parallel bilayer of Bi2Se3 in AbCaB AbCaB stacking, sites labeled bottom to top, uppercase for anions and lowercase for cations
functional: r2SCAN+rVV10
interlayer spacing d (between the facing atomic planes): 3.014 Å
interlayer shear frequency ωS in the rigid-layer model: 9.1 cm-1
interlayer breathing frequency ωLB in the rigid-layer model: 19.0 cm-1

a bilayer of WSSe (S-W-Se from the bottom) on WSSe (Se-W-S from the bottom) in AbA BcB stacking, under a vertical pressure of 1 GPa, sites lettered from the bottom, anions in capitals
functional: LDA
remark: not checked against measurements
interlayer spacing d (between the facing atomic planes): 2.785 Å
electrostatic potential offset between vacuum plateaus (top minus bottom): -114.8 mV
interlayer shear frequency ωS in the rigid-layer model: 21.5 cm-1
interlayer breathing frequency ωLB in the rigid-layer model: 34.2 cm-1
valence band splitting at the K point (top two bands): 125 meV
ΔV (electrostatic potential averaged over atomic sites, top layer − bottom layer): -113.2 mV

a parallel bilayer of WSi2N4 in AbBcBbA BcCaCcB stacking, under a vertical pressure of 1 GPa, sites lettered from the bottom, anions in capitals
functional: LDA
remark: not checked against measurements
interlayer spacing d (between the facing atomic planes): 2.881 Å
electrostatic potential offset between vacuum plateaus (top minus bottom): 184.5 mV
interlayer shear frequency ωS in the rigid-layer model: 16.8 cm-1
interlayer breathing frequency ωLB in the rigid-layer model: 29.6 cm-1
ΔV (electrostatic potential averaged over atomic sites, top layer − bottom layer): 179.7 mV

antiparallel bilayer of CdI2-type PbCl2 with AbC AcB stacking, sites labeled bottom to top, uppercase for anions and lowercase for cations
functional: optB86b-vdW
remark: not checked against measurements
interlayer spacing d (between the facing atomic planes): 2.683 Å
electrostatic potential offset between vacuum plateaus (top minus bottom): -75.9 mV
interlayer shear frequency ωS in the rigid-layer model: 18.0 cm-1
interlayer breathing frequency ωLB in the rigid-layer model: 25.9 cm-1
ΔV (electrostatic potential averaged over atomic sites, top layer − bottom layer): -76.7 mV

bilayer of PtSSe (Se-Pt-S from the bottom) on H-MoTe2 in AbA BcA stacking, stacking listed bottom to top, anions in uppercase, layers strained to a common in-plane lattice constant
functional: optB86b-vdW
remark: not checked against measurements; sensitive to the choice of valence shells
interlayer spacing d (between the facing atomic planes): 3.187 Å

vertically stacked bilayer of SnSSe over PtSe2 (SnSSe ordered Se-Sn-S from below) in AbC AbC stacking, stacking listed bottom to top, anions in uppercase, layers strained to a common in-plane lattice constant
functional: r2SCAN+rVV10
remark: not checked against measurements
interlayer spacing d (between the facing atomic planes): 3.071 Å
electrostatic potential offset between vacuum plateaus (top minus bottom): -154.4 mV
interlayer shear frequency ωS in the rigid-layer model: 15.8 cm-1
interlayer breathing frequency ωLB in the rigid-layer model: 25.4 cm-1
Δne transferred from the lower to the upper layer: -3.87 ×10¹² cm⁻²